| formula | symmetry | theory | remark | E_mix (ref. TaMoN and TaWN, both P4/nmm) [meV/atom] |
|---|---|---|---|---|
| Ta4Mo3WN4 | I4mm | r²SCAN-L | doubtful: it includes the strain energy of another functional's geometry | -0.694 |